Computed values

r2SCAN+D3(BJ) predicts that CsRbHOCl [P1] (-0.75% biaxial strain in the (001) plane) has a mean atomic volume of 26.3 Å^3/atom.
DFT-LDA predicts that ordered W$_{0.5}$Mo$_{0.5}$Si [No. 187] has a mean atomic volume of 14.3 Å^3/atom.
DFT (PBEsol) gives KCu$_{2}$VO$_{4}$ [No. 121] (remark: doubtful: the cell is unstable against strain in DFT) a single-crystal elastic constant C11 of 32.82 GPa, a single-crystal elastic constant C12 of 223.7 GPa, a single-crystal elastic constant C13 of 73.62 GPa, a single-crystal elastic constant C33 of 89.30 GPa and a single-crystal elastic constant C44 of 35.63 GPa.
optB86b-vdW predicts that LaYPtGe [No. 38] has a calculated band-gap energy of 0.00 eV.